* complex of NbCl₄ with GeH₃Cl produced in the gas-phase abstraction reaction between NbCl₅ and GeH₃, doublet: ωB97X-D3(BJ) ΔS(298 K, 1 bar) relative to separated reactants -126.8 J/(mol K), sum of Hirshfeld charges on the atoms of the first reactant -0.25 e, sum of atomic spin populations over the first reactant 0.99
* reactant complex of the gas-phase abstraction Ni(tmeda)Cl2 + O → Ni(CH3N(CH3)CH2CHN(CH3)CH3)Cl2 + OH, triplet; tmeda: tetramethylethylenediamine: ωB97X-D3(BJ) ΔS(298 K, 1 bar) relative to separated reactants -149.9 J/(mol K), d(Ni–O) of the additional bond between the reactants 1.75 Å, Ni-O MBO (additional reactant–reactant bond) 0.98, sum of Hirshfeld charges on the atoms of the first reactant 0.23 e, sum of atomic spin populations over the first reactant 1.08
* reactant complex of the gas-phase protolysis Ir(acac)(cod) + (CH3)2NNH2 → Ir(CH3N(CH3)NH)(cod) + Hacac, singlet; Hacac: acetylacetone (enol), acac: acetylacetonate, cod: 1,5-cyclooctadiene: ωB97X-D3(BJ) ΔS(298 K, 1 bar) relative to separated reactants -193.1 J/(mol K), sum of Hirshfeld charges on the atoms of the first reactant -0.15 e
* product complex of the gas-phase ligand exchange Ti(CH3CH(CH3)O)4 + SiH2Cl2 → Ti(CH3CH(CH3)O)3Cl + SiH2ClOCH(CH3)2, singlet: ωB97X-D3(BJ) ΔS(298 K, 1 bar) relative to separated reactants -205.6 J/(mol K), d(O–Si) of the additional bond between the reactants 1.95 Å, O-Si MBO (additional reactant–reactant bond) 0.44, sum of Hirshfeld charges on the atoms of the first reactant 0.28 e
* the reactant complex of the gas-phase ligand exchange Al(CH3CH(CH3)O)(CH3)2 + SiCl(CH3)3 → Al(CH3)2Cl + Si(CH3)3(OCH(CH3)2), singlet: ωB97X-D3(BJ) ΔS(298 K, 1 bar) relative to separated reactants -186.7 J/(mol K), sum of Hirshfeld charges on the atoms of the first reactant -0.22 e
* reactant adduct of the vapor-phase abstraction step Ga(CH₃)₃ + F → Ga(CH₂)(CH₃)₂ + HF, doublet: ωB97X-D3(BJ) ΔS(298 K, 1 bar) relative to separated reactants -97.3 J/(mol K), d(Ga–F) of the additional bond between the reactants 1.79 Å, Ga-F MBO (additional reactant–reactant bond) 0.90, sum of Hirshfeld charges on the atoms of the first reactant 0.35 e, sum of atomic spin populations over the first reactant 0.99
* the product complex of the gas-phase ligand exchange Ta(N(CH3)2)5 + Si2H6 → TaH(N(CH3)2)4 + CH3N(CH3)SiH2SiH3, singlet: ωB97X-D3(BJ) ΔS(298 K, 1 bar) relative to separated reactants -205.4 J/(mol K), sum of Hirshfeld charges on the atoms of the first reactant 0.09 e
* association complex formed by MoH(O)₂Br and BH₃ in the gas phase before they exchange ligands to yield MoH₂(O)₂ and BH₂Br, singlet: ωB97X-D3(BJ) ΔS(298 K, 1 bar) relative to separated reactants -151.5 J/(mol K), d(Mo–B) of the additional bond between the reactants 2.40 Å, Mo-B MBO (additional reactant–reactant bond) 0.25, d(O–B) of the additional bond between the reactants 1.43 Å, O-B MBO (additional reactant–reactant bond) 0.96, sum of Hirshfeld charges on the atoms of the first reactant 0.06 e